Computed values

PET-MAD-S 1.6+D3(BJ) (machine-learned potential) predicts that the (110) surface of chalcopyrite CuGaS2 in I-42d (3.8 Å film) has a specific surface energy of 0.6 J/m².

GGA-PBE predicts that a (11-20)-oriented surface of niccolite (nickel monoarsenide) (thickness t = 7.3 Å) has a mean nearest-neighbour distance of 2.357 angstrom, a distance between the top and bottom atomic planes of the slab of 5.586 angstrom and a minimum distance between any two atoms of 2.313 angstrom.